{"compound": "clean monoclinic HfO2(001) slab", "system": "Cl atom (bonded to 2 Hf of the surface; Cl-surface Hf 2.54 to 2.76 Å) of reacted Si2Cl6 (split into Cl4Si2 (on O) and 2 × Cl (on Hf)), coverage 0.95 per nm²", "method": "PBEsol ΔSCF on r²SCAN+rVV10 geometries", "remark": "not checked against measurements; the surface is metastable, as it has a lower form; other products may be lower", "ΔBE(Cl 2p3/2) vs. Cl bonded to Si in Si2Cl6(g) [eV]": -2.74}